Computed values

GeSb2Se4, free-standing 2D crystal, parallel-stacked bilayer with Se directly above non-interfacial Se by rev-vdW-DF2 → a-axis lattice constant 4.004 Å, mean distance to the closest neighbouring atom 2.788 Å, z_max − z_min of the atomic positions 23.57 Å, centre-to-centre interlayer spacing 13.11 Å
PtTe, free-standing 2D crystal, bilayer, one layer rotated by 180°, Te directly above Te by rev-vdW-DF2 → a-axis lattice constant 4.011 Å, mean distance to the closest neighbouring atom 2.635 Å, z_max − z_min of the atomic positions 11.20 Å, centre-to-centre interlayer spacing 7.229 Å
trigonal CoNiAs2 in P-3m1 by PBE → a-axis lattice constant 3.608 Å, lattice parameter c 5.015 Å, density 7.856 g cm⁻³, mean distance to the closest neighbouring atom 2.419 Å, average bond length from As to its 6 closest atoms 2.432 Å
BiSbTe3, free-standing 2D crystal, bilayer, parallel stacking, Te over Te by PBE+D3(BJ) → a-axis lattice constant 4.280 Å, mean distance to the closest neighbouring atom 3.046 Å, z_max − z_min of the atomic positions 18.71 Å, centre-to-centre interlayer spacing 11.21 Å
SiSSe, free-standing 2D crystal, bilayer, one layer rotated by 180°, Se directly above Se by PBE+D3(BJ) → a-axis lattice constant 3.373 Å, mean distance to the closest neighbouring atom 2.372 Å, z_max − z_min of the atomic positions 8.660 Å, centre-to-centre interlayer spacing 5.901 Å
GeC, sheet, two layers, turned 180°, C over Ge by rev-vdW-DF2 → a-axis lattice constant 3.232 Å, mean distance to the closest neighbouring atom 1.866 Å, z_max − z_min of the atomic positions 3.552 Å, centre-to-centre interlayer spacing 3.545 Å
NiBr2, free-standing 2D crystal, bilayer, one layer rotated by 180°, Br directly above Br by PBE+D3(BJ) → a-axis lattice constant 3.636 Å, mean distance to the closest neighbouring atom 2.530 Å, z_max − z_min of the atomic positions 9.405 Å, centre-to-centre interlayer spacing 6.577 Å
trigonal In2GaP3 in P3m1 by PBEsol → a-axis lattice constant 4.053 Å, lattice parameter c 9.958 Å, density 4.599 g cm⁻³, mean distance to the closest neighbouring atom 2.447 Å, average bond length from In to its 4 closest atoms 2.518 Å